Compound	System	Method	Mean net Bader charge of Ba [e]	Mean net Bader charge of Zr [e]	Mean net Bader charge of O [e]
antipolar orthorhombic (Pbca) ZrO2 with Ba on 3.12% of the cation sites and compensating vacancies on 1.56% of the O sites	clamped to the polar phase's (111) plane at +1% biaxial strain, in its own lowest orientation, one quasi-random Zr31BaO63 cell	r2SCAN+rVV10	1.54	2.69	-1.35